DFT results

RPBE//rev-vdW-DF2 predicts that the bimolecular surface reaction of N(CH<sub>3</sub>)<sub>2</sub> and NH<sub>3</sub> adsorbates to HN(CH<sub>3</sub>)<sub>2</sub> and NH<sub>2</sub> adsorbates on the (111) face of molybdenum has a barrier height from the separately adsorbed reactants of 0.51 eV.